{"compound": "monoclinic HfO2(010) between Pt(111) electrodes", "system": "Pt atom (bonded to 9 Pt at 2.71 to 3.12 Å and 1 Hf at 2.80 Å; 0.3 Å outside the electrode's outer plane) in a stack", "method": "LAK ΔSCF on r2SCAN geometries", "remark": "atoms' shifts narrowly missed their lab check; one small model of the interface", "Pt 4f binding energy shift relative to the average peak position in the electrode interior [eV]": 0.11}
{"compound": "freestanding (111)-oriented monoclinic Hf0.5Zr0.5O2 (P21/c) thin film with a thickness of 5 cation layers", "system": "hafnium and zirconium occupying alternate planes, 1 HF added to each face of the 49 Å² cell", "method": "r2SCAN+rVV10", "remark": "not checked against measurements; sensitive to the arrangement of H", "vacuum-level difference ΔE_vac between the two sides (absolute value) [eV]": 0.02, "shift in bulk-based ionization potential from the bare-slab value (averaged over both surfaces) [eV]": 0.41}
{"compound": "amorphous SiO2 with 4.1 OH per nm²", "system": "reaction O-[C4H12NSi]* + HfCp2Cl2 → O-Hf(C5H5)2Cl* + [C4H12NSi]Cl (HfCp2Cl2 = dichlorobis(cyclopentadienyl)hafnium) at a full inhibitor layer of bis(dimethylamino)dimethylsilane (bound by SiMe2(NMe2)2 + H* → SiC4H12N* + C2H7N; 2.1 per nm²), 1.45 nm² cell, gas at 10 Pa", "method": "transition-state theory on HSE06-D3(BJ)//r2SCAN+rVV10", "remark": "not checked against measurements; a higher saddle may lie on the way; one patch of a glass that a learned potential made; the slab has a lower form; with estimated vibrations", "log10 of the rate constant from the adsorbed state in s⁻¹ at 250 °C": -20.4}
{"compound": "Pca2_1 ZrO2:(Y,Si) with 6.25% Y and 3.12% Si on the cation sublattice and 1.56% charge-compensating V_O on the O sublattice", "system": "zero stress, single Zr29Y2SiO63 SQS, single domain, axis 1 ∥ long axis, axis 3 ∥ P (fluorite reference)", "method": "HSE06", "remark": "not checked against measurements", "elastic stiffness coefficient c44 (Voigt notation) [GPa]": 73, "elastic stiffness coefficient c55 (Voigt notation) [GPa]": 61, "elastic stiffness coefficient c66 (Voigt notation) [GPa]": 99}
{"compound": "gas-phase reaction GaI3 + HF → GaFI2 + HI", "method": "PBE0-D3(BJ)", "imaginary frequency of the transition state (absolute value) [cm⁻¹]": 422, "r‡(F···H), breaking [angstrom]": 1.466, "r‡(Ga···I), breaking [angstrom]": 2.848, "I-H distance of the forming bond at the TS [angstrom]": 1.722, "Ga-F distance of the forming bond at the TS [angstrom]": 1.839}
{"compound": "V_Pb at a (100) 180° domain wall in tetragonal PbTiO3", "system": "film lattice parameters a and b pinned to SrTiO3, defect charge -2, on site (0, 0, 0) of the non-polar prototype cell, one defect in every 65 Å² of wall plane, wall held planar throughout its motion", "method": "LDA on r2SCAN+rVV10 geometries", "remark": "not checked against measurements; uncorrected for its images' field, which can attract the wall; may not be converged with the cell's length", "easier-direction activation barrier for a domain-wall step across the defect [eV]": 0.273, "migration barrier for the domain-wall step through the defect, harder direction [eV]": 0.401, "Ea for domain-wall motion past the defect (overall, easy direction) [eV]": 0.557, "Ea for domain-wall motion past the defect (overall, hard direction) [eV]": 0.558}
{"compound": "freestanding (011)-oriented monoclinic HfO2 (P21/c) thin film with a thickness of 4 cation layers", "system": "pristine surface", "method": "r2SCAN+rVV10", "remark": "not checked against measurements", "mean Bader charge of the cations in cation layer 1, counted inward from the surface and averaged over the two faces [e]": 2.58, "mean Bader charge of the cations in cation layer 2, counted inward from the surface and averaged over the two faces [e]": 2.63}
{"compound": "Ru(0001) (clean surface)", "system": "AlCl3 adsorbed on a full inhibitor layer of aniline (bound by aniline → C6H6N* + ½ H2; 1.9 per nm²), less one molecule per cell,, lateral cell area 1.57 nm², under 10 Pa of gas", "method": "transition-state theory on r2SCAN+rVV10", "remark": "not checked against measurements; with estimated vibrations", "base-10 logarithm of the equilibrium fractional coverage of the intact adsorbate at 250 °C, without reactions": 0.0}
{"compound": "intermediate for Si-O bond breaking in aqueous HCl etching of SiO2 (cluster model Si(OH)2F-OSi(OH)3)", "system": "3 further explicit waters, etchant at 1 mol/L, its parts already together, associative path; at this point: adduct", "method": "ωB97M-V/SMD//B3LYP-D4", "Wiberg bond index of the Si–O bond to the leaving group": 0.42, "partial charge on the central Si from IAO population analysis [e]": 1.82, "IAO atomic charge on the departing O atom [e]": -0.87, "Si-Cl Wiberg bond order (new bond)": 0.61}
{"compound": "C2H2 adsorbed on HfN(100) exposing both Hf and N atoms", "method": "optB88-vdW//rev-vdW-DF2", "remark": "the same calculation in rev-vdW-DF2 missed its lab check; the program warned about an electronic state", "adsorption energy E_ads (negative = bound) [eV]": -1.96, "formation energy relative to CH4(g) and H2(g) [eV]": 2.47}
{"compound": "the aqueous cleavage of the Si-O bond of SiH2(SiH3)-OH (a cluster model of silicon) by F⁻", "system": "3 further explicit waters, etchant at 1 mol/L, associative path", "method": "LC-ωPBE-D3(BJ)/SMD//B3LYP-D4", "remark": "this method missed its lab check; the change with temperature is unreliable; rough, as its top isn't a saddle", "lg(k/s⁻¹) per bond from Eyring theory at 80 °C and c(etchant) = 1 mol/L": -1.4}
{"compound": "silicon (111), monolayer hydrogen-terminated (one H per top Si atom), after 0.9 H per nm² are replaced by iodine", "system": "1.15 nm² slab cell", "method": "HSE06//r2SCAN+rVV10", "remark": "r2SCAN+rVV10 missed its lab check on level shifts", "VBM position of the slab on the absolute vacuum scale [eV]": -5.34, "lowest empty electronic level of the slab, measured from vacuum [eV]": -3.63}
{"compound": "t-HfO2:Gd (P42/nmc) with 6.25% Gd on the cation sublattice and 1.56% charge-compensating V_O on the O sublattice", "system": "+3% biaxial strain relative to the polar phase's (001) plane, lowest-energy orientation for this phase, one Hf30Gd2O63 SQS cell", "method": "r2SCAN", "remark": "not checked against measurements; the tetragonal cell is distorted, and is tetragonal only on average", "mean electronic dielectric constant": 4.48}
{"compound": "F-terminated α-Al2O3(0001) (15.3 F/nm²)", "system": "ligand transfer F* + AlCl(CH3)2 → Cl* + AlF(CH3)2, which hands Cl to a top Al atom (originally bonded to 3 O and 3 F; already with 1 Cl in place of as many F), 1.37 nm² slab cell", "method": "HSE06-D3(BJ)//r2SCAN+rVV10", "remark": "not checked against measurements; a surface atom is also pulled from its site; the product has a lower form", "reaction energy at infinite separation of both reactants and products [eV]": 2.10, "desorption energy (E_des) of the gas-phase product [eV]": 1.59}
{"compound": "gas-phase dissociative ionization e⁻ + ZnMe(NMe2) → Zn(NMe2)⁺ + CH3 + 2 e⁻", "method": "B2GP-PLYP-D3(BJ)//ωB97X-D3(BJ)", "remark": "not checked against measurements", "minimum energy thermochemically required for the reaction at 0 K [eV]": 10.41}
{"compound": "clean monoclinic ZrO2(-111) surface", "system": "surface O atom (bonded to 2 Zr, and to Si of the adsorbate; 0.2 Å above the adsorbate-free surface's top heavy atom) beside reacted SiH2I2 (split into H2ISi (on O and Zr) and I (on Zr)), at a coverage of 0.75/nm²", "method": "r2SCAN ΔSCF on r2SCAN+rVV10 geometries", "remark": "its lab check passed, but had no case like this; other products may be lower", "BE(O 1s) relative to E_vac of the surface prior to adsorption (single-line experimental calibration) [eV]": 536.37, "O 1s BE shift from the substrate signal [eV]": 1.22, "ΔBE_initial(O 1s) vs. substrate peak [eV]": 0.51, "ΔBE_final(O 1s) vs. substrate peak [eV]": 0.71}